Computed values

compound & case & theory & remark & result \\
\hline
C at the coincidence boundary between Rh (111) and TiN (001) & one solute per 1.00 nm² of interface, lattice-matched at 16:11 surface cells with a 4.3° twist, mismatch strain of 2.4% and -0.8% taken up by TiN & DFT-PBEsol & the same calculation in r2SCAN missed its lab check; an idealized interface, with no sites tried inside the TiN & ΔW_sep per solute atom (Rice-Wang), solute on the TiN fracture surface, negative for embrittlement 2.18 eV \\
adsorbed CH3NCH2 species on the N-terminated (10-11) facet of ε-phase TaN & - & rev-vdW-DF2 & this method missed its lab check & adsorption energy (negative values indicate binding) -3.26 eV; formation energy E_f with respect to gaseous CH4, NH3 and H2 -0.15 eV \\